Calculated properties

compound  space group  case  method  remark  result
c-In2O3  -  substitutional osmium on the indium site (OsIn), charge +2, spin 3/2, on the In site with 6 O at a mean 2.18 Å, about S6 symmetry, nucleus: Os with 6 O at 1.97 to 1.98 Å, part of the defect and with the most spin  r²SCAN on HSE06 geometries  -  net spin on the atom (in its Voronoi cell) 2.013 electrons
(2×1)-reconstructed Ge(100) surface with each dimer atom capped by a single H  -  etch step (*Ge)2(*GeH)GeBr + HF(g) → (*Ge)2GeBrF + *GeH2 (HF breaking the Ge-Ge dimer bond), 1.28 nm² cell  HSE06-D3(BJ)//r²SCAN+rVV10 with a ωB97M-V cluster correction  not checked against measurements  adsorption energy before reaction (negative if bound) -0.30 eV; reaction energy (from the separated reactants to the product) -0.43 eV
β-Si3N4(0001) with 6.0 NH2 and 6.0 NH per nm²  -  band of the antisymmetric C-H stretch of CH3 bonded to C (2 modes per cell) at the reacting site after the step N-H* + Si(nPr)(OMe)3 → N-Si(nPr)(OMe)2* + MeOH, 1.5 nm² cell  PBEsol  the product may have lower forms  mean length of the stretching bonds 1.105 Å
monolayer MoS2, with one top S in 16 missing  -  reaction AlMe3 → AlMe2* + Me* (dissociative adsorption), 1.40 nm² cell  RPBE//r²SCAN+rVV10  r2SCAN+rVV10 missed its lab check on barriers; a spin crossing wasn't calculated; a structure isn't fully relaxed; its electronic state is in doubt; the path was followed in a higher electronic state  activation barrier (from the adsorbed state) 1.98 eV; transition-state energy (relative to the separated reactants) 2.28 eV; reverse barrier 0.08 eV; overall barrier (largest rise from any state to a later one) 2.28 eV
near-interfacial O_i defect in the SiO2-on-4H-SiC(1-100) structure  -  1.8 Å into the 4H-SiC from interface 2, bonded to 1 C + 1 Si at charge +2, bonded to 3 Si at charge -2  HSE06  one site in one model; one charge is only metastable; includes a wider rearrangement of the stack; the defect moves or rebonds away from this site; this method missed its lab check; includes rebonding  vertical level above valence band of 4H-SiC (charge -1 to 0) 1.14 eV; relaxation energy after the vertical transition (charge -1 to 0) 3.97 eV; mass-weighted displacement ΔQ between the charge states (0/-1) 6.0 amu^½ Å
Si2Cl6 adsorbed on Co/Si-terminated CoSi(100) precovered with 1.3 iPr-amd per nm²  -  1.56 nm² cell, iPr-amd: N,N'-diisopropylacetamidinate  rev-vdW-DF2  -  shortest bond from adsorbate Si to surface Co 2.28 Å; shortest bond from adsorbate Cl to surface Co 2.24 Å; longest Cl-Si bond length within the adsorbate 2.37 Å; Si-Si bond length within the adsorbate 2.40 Å
amorphous In-Zn-O with In:Zn = 1:1  -  O vacancy holding one H (charge 0; as H on metal; the missing O was bonded to 2 In and 1 Zn; nearest metals Zn at 1.9 Å, In at 2.1 Å, In at 2.9 Å, In at 3.2 Å and In at 3.4 Å)  HSE06  not checked against measurements; a learned potential made the glass; it may ionize in a larger cell  energy relative to the mean of the two neighbouring charge states (positive if this form is never stable) 1.36 eV
InAl7N8  Cm  substitutional platinum on the aluminum site (PtAl), an ordered alloy, on the 2a site with 4 N neighbours at a mean 1.91 Å, with the pure elements as reservoirs  HSE06  a hybrid suits this metal reservoir poorly; not checked against measurements  formation energy with Fermi level at valence band top (charge -2) 12.97 eV; formation energy with Fermi level at valence band top (charge -3) 17.02 eV
fluorinated monoclinic ZrO2(-111), with 18.0 F per nm²  -  reaction Zr(CF3COO)* + 3 F* → Zr vacancy + ZrF3(CF3COO)(g) at a top Zr atom (originally bonded to 6 F; already out on the surface, 6.4 Å from its lattice site), in a rebuilt form of the surface, 1.33 nm² cell  ωB97M-V//r²SCAN+rVV10  not checked against measurements; a state may be metastable; the surface has many rebuilt forms, and lower ones may exist; the surface is metastable, as it has a lower form  desorption energy of the etch product 3.21 eV
OH-terminated 4H-SiC(0001) (one OH per surface Si atom)  -  band of the O-H stretch of hydrogen-bonded OH bonded to Si (the 2nd highest in wavenumber of 3 such; one mode per cell) at the reacting site after the step O-H* + HfCl4 → O-HfCl3* + HCl, 1.0 nm² cell  PBEsol  not checked against measurements; an idealized termination; the product may have lower forms; rough, from few k-points  infrared intensity (per cell, summed over both in-plane directions) 520 km/mol
InSb (F-43m) with Te replacing 1.56% of the Sb atoms (2.3×10²⁰ cm⁻³)  -  periodic array of neutral dopants, at the undoped r2SCAN+rVV10 lattice, no spin-orbit coupling  TASK on r²SCAN geometries  the same calculation in HSE06 missed its lab check; the sampled k-points may miss some valleys  Fermi level above the valence band edge 1.296 eV; rise of the absorption edge 0.956 eV; optical effective mass of the electrons 0.178 m_e; unscreened plasma energy 1.32 eV
amorphous Ga-Zn-O with Ga:Zn = 1:2  -  Zn atom (bonded to 3 O and 1 H; to 4 O without the defect; 1.76 Å from the defect) at an O vacancy holding two H (charge 0; as two H on metals; the missing O was bonded to 1 Ga and 3 Zn; nearest metals Zn at 2.0 Å, Ga at 2.2 Å, Zn at 2.3 Å, Zn at 2.3 Å and Ga at 3.3 Å)  r²SCAN  not checked against measurements; a learned potential made the glass; with the core hole its sign may differ  initial-state Zn 1s binding-energy shift (relative to its element's mean in the defect-free film) 0.72 eV; initial-state Zn 1s binding-energy shift (relative to the same atom without the defect) 0.42 eV
α-cristobalite SiO2(101) with 4.9 single silanols per nm²  -  etch step (*O)3Si(OH) + HF(g) + H2O(g) → (*O)2SiF(OH) + *OH + H2O(g) (HF breaking the Si-O back bond, with H2O as the proton's relay), 1.63 nm² cell  transition-state theory on rev-vdW-DF2//r²SCAN+rVV10  r2SCAN+rVV10 missed its lab check on barriers; the products lie above the transition state  log10 of the rate constant of crossing the barrier in s⁻¹ (from the adsorbed state, 25 °C) -8.2; log10 of the rate constant of crossing the barrier in s⁻¹ (from the adsorbed state, 250 °C) 0.5
amorphous In-Ga-Zn-O (In:Ga:Zn = 5:1:6)  -  Zn atom (neighbours O at 1.97, 1.98 and 1.98 Å; H at 1.59 Å; nearest metal Zn at 2.84 Å; 1.59 Å from the defect) at an O vacancy with one H 2.5 Å away (charge -1; as H on metal; the missing O was bonded to 2 In and 2 Zn; the metals nearest to the vacant site are In at 1.6 Å, In at 1.9 Å, In at 2.5 Å, Zn at 2.5 Å and Zn at 2.8 Å)  HSE06 ΔSCF on r²SCAN geometries  not checked against measurements; a learned potential made the glass; it may ionize in a larger cell; metals trap two of the electrons, and in HSE06 such forms are almost never as stable as charge +1; includes a lasting rearrangement of the glass; without the cell's charged background, about 0.2 eV higher per unit of positive charge  core-level Zn 2p binding-energy shift (relative to its element's mean in the defect-free film) -0.10 eV
Co  P63/mmc  under a constant hydrostatic tension of 2 GPa, in tension along [0001], other stresses relaxed, stress and strain counted from the hydrostatic state  PBEsol  -  distance between the Co-Co neighbours that the load stretches most (at 0% tensile strain) 2.446 Å; distance between the Co-Co neighbours that the load stretches most (at 1% tensile strain) 2.461 Å; distance between the Co-Co neighbours that the load stretches most (at 2.5% tensile strain) 2.483 Å; distance between the Co-Co neighbours that the load stretches most (at 5% tensile strain) 2.521 Å; distance between the Co-Co neighbours that the load stretches most (at 7.5% tensile strain) 2.559 Å; distance between the Co-Co neighbours that the load stretches most (at 10% tensile strain) 2.598 Å
RuTi  Pm-3m  interstitial oxygen atom (O_i), under 1 bar each of H2O and H2, if no compound forms  r²SCAN  not checked against measurements  log10 of the solubility in O atoms per host atom (100 °C) -11.8; log10 of the solubility in O atoms per host atom (400 °C) -7.3; log10 of the solubility in O atoms per host atom (800 °C) -5.1